Formula; Symmetry; Case; Theory; Volume [Å³/atom]
Zn8S5Se3; P3m1; -2% uniaxial strain along [1-100]; r2SCAN; 20.5
YLuSi2O7; C2; -1.6% biaxial strain in the (001) plane; PET-OMAD-S (machine-learned potential); 12.6
KLiBr3; R-3c; -; PET-OMat-S (machine-learned potential); 29.2
HfZrN2; P-6m2; -2.25% uniaxial strain along [1-100]; PET-OMAD-S (machine-learned potential); 11.4